First-principles data

Compound & Symmetry & Case & Functional & Mean ratio of phonon line width to phonon frequency at 300 K (DFT-BTE, r2SCAN) [%] & Ratio of coherence conductivity κ$_c$ to total lattice thermal conductivity κ$_L$ at 300 K (BTE with the r2SCAN functional) [%] \\
\hline
monoclinic Y$_6$GaTe$_3$Se$_2$ & C2/m, #12 & temperature: 300 & Boltzmann equation in r2SCAN+rVV10 & 0.65 & 3.25 \\